First-principles data

Task: estimate the r²SCAN result for B3 MgS.
Answer: energy per atom referenced to the P3m1 structure 2.29 meV per atom